Calculated properties

Q: What does r2SCAN give for the Zr5TiZn4(110) surface in P4/mmm, tetragonal (4.6 Å thick layer)?
A: The work function φ is 3.94 eV.